Simulation summary

crystal, space group, system, theory, remark, result
W3Ge2Si4, Fmm2, +1.6% biaxial strain in the (010) plane, PBEsol, doubtful, density of states within about 0.2 eV of the Fermi energy 0.157 states/eV per atom
NiCu2Zn, P4/mmm, +1% biaxial strain in the (001) plane, RPBE, -, density of states within about 0.2 eV of the Fermi energy 0.306 states/eV per atom; average Fermi velocity 6.110 10⁵ m/s; energy relative to the unstrained structure 1.108 meV per atom; average in-plane stress (tensile positive) 1.506 GPa
KLaHfRuO6, F-43m, -, PBEsol, -, density of states within about 0.2 eV of the Fermi energy 0.274 states/eV per atom; spin polarization ratio near the Fermi energy -71.50 %; largest local magnetic moment (spin contribution) 1.357 μ_B
NbMoN2, P-3m1, -, r²SCAN, -, density of states within about 0.2 eV of the Fermi energy 0.390 states/eV per atom
VSi, Cmmm, -, rSCAN, -, density of states within about 0.2 eV of the Fermi energy 0.664 states/eV per atom
Fe2CoPt, Cmcm, +4.5% shear strain between [010] and [100], LDA, -, density of states within about 0.2 eV of the Fermi energy 0.875 states/eV per atom; spin polarization ratio near the Fermi energy -44.93 %; largest local magnetic moment (spin contribution) 2.686 μ_B
ScZnGe, P-62m, -, WC, -, density of states within about 0.2 eV of the Fermi energy 0.781 states/eV per atom
Pb2ZnSe3, I4/mmm, -, PBEsol, doubtful, density of states within about 0.2 eV of the Fermi energy 0.041 states/eV per atom
RuPt2Ni, P4/mmm, -3.6% uniaxial strain along [110], SCAN, -, "density of states within about 0.2 eV of the Fermi energy 1.292 states/eV per atom; energy relative to the unstrained structure 27.79 meV per atom; σ (uniaxial, tension positive) -19.40 GPa"
TaNbN2, Pmm2, -, LDA (VWN), -, density of states within about 0.2 eV of the Fermi energy 0.089 states/eV per atom
HfNbCN, R3m, -1.5% uniaxial strain along [1-100], r²SCAN, -, "density of states within about 0.2 eV of the Fermi energy 0.320 states/eV per atom; average Fermi velocity 6.811 10⁵ m/s; energy relative to the unstrained structure 3.721 meV per atom; σ (uniaxial, tension positive) -6.852 GPa"
cobalt aluminide, R-3m, -, LDA, -, density of states within about 0.2 eV of the Fermi energy 0.991 states/eV per atom; average Fermi velocity 3.391 10⁵ m/s; largest local magnetic moment (spin contribution) 0.000 μ_B
SnMoSe4, P2/m, -, r²SCAN+rVV10, -, density of states within about 0.2 eV of the Fermi energy 0.495 states/eV per atom
Heusler ZrCu2Al, Fm-3m, -, PBE+SOC, -, density of states within about 0.2 eV of the Fermi energy 0.323 states/eV per atom; average Fermi velocity 7.008 10⁵ m/s
CaZn2Sb2, P-3m1, +3% biaxial strain in the (0001) plane, PBEsol, -, density of states within about 0.2 eV of the Fermi energy 0.092 states/eV per atom
PtSnMoS6, P3m1, -, rev-vdW-DF2, -, density of states within about 0.2 eV of the Fermi energy 0.170 states/eV per atom